{"formula": "Ba2 O6 Sc1 Ta1", "sg": "P4/mmm", "case": "under uniaxial strain of +1.5% in the [100] direction", "xc": "SevenNet-l3i5 (machine-learned potential)", "V/N [Å^3/atom]": 14.6}
{"formula": "Ge1 Ni3 Pt1 Si3", "sg": "Pm", "case": "under 3 GPa pressure", "xc": "PET-OMat-S (machine-learned potential)", "V/N [Å^3/atom]": 13.1}
{"formula": "In1 Li1 S4 Zn2", "sg": "I-42m", "case": "under 0.5 GPa pressure", "xc": "PBE", "V/N [Å^3/atom]": 21.4}
{"formula": "ordered Cd₀.₂₅Mg₀.₅Zn₀.₂₅O", "sg": "Amm2", "case": "+2.4% biaxial strain parallel to (001)", "xc": "PBEsol", "V/N [Å^3/atom]": 13.8}